clean (-111) facet of m-HfO2, reaction Hf* + 2 GaCl3(g) → [2 Ga in Hf's place, with 2 Cl adsorbed]* + HfCl4(g) at a top Hf atom (originally bonded to 6 O), surface area of 1.31 nm² per cell by rev-vdW-DF2//r²SCAN+rVV10 (remark: not checked against measurements) -> conversion reaction energy -0.53 eV
pristine MgO(100) surface, reaction Mg* + WF6(g) → [1 W in Mg's place, with 4 F adsorbed]* + MgF2(g) at a top Mg atom (originally bonded to 5 O), surface area of 1.41 nm² per cell by rev-vdW-DF2//r²SCAN+rVV10 (remark: not checked against measurements; the new atom lies far from the old one's site) -> conversion reaction energy -0.89 eV
β-Ga2O3 (010), clean surface, reaction Ga* + GeCl4(g) → [1 Ge in Ga's place, with 1 Cl adsorbed]* + GaCl3(g) at a top Ga atom (originally bonded to 3 O), surface area of 1.37 nm² per cell by rev-vdW-DF2//r²SCAN+rVV10 (remark: not checked against measurements; the surface is metastable, as it has a lower form) -> conversion reaction energy -1.39 eV
bare (111) facet of bixbyite-structured In2O3, reaction In* + SnCl4(g) → [1 Sn in In's place, with 1 Cl adsorbed]* + InCl3(g) at a top In atom (originally bonded to 5 O), surface area of 1.78 nm² per cell by HSE06-D3(BJ)//r²SCAN+rVV10 (remark: not checked against measurements) -> conversion reaction energy -1.10 eV
bare (10-10) surface of wurtzite ZnO, reaction Zn* + MoF6(g) → [1 Mo in Zn's place, with 4 F adsorbed]* + ZnF2(g) at a top Zn atom (originally bonded to 3 O), surface area of 1.34 nm² per cell by HSE06-D3(BJ)//r²SCAN+rVV10 (remark: not checked against measurements) -> conversion reaction energy -1.63 eV
bare CoO(100), reaction Co* + NbF5(g) → [1 Nb in Co's place, with 3 F adsorbed]* + CoF2(g) at a top Co atom (originally bonded to 5 O), 1.42 nm² cell by RPBE//r²SCAN+rVV10 (remark: not checked against measurements; its electronic state is in doubt) -> conversion reaction energy 0.74 eV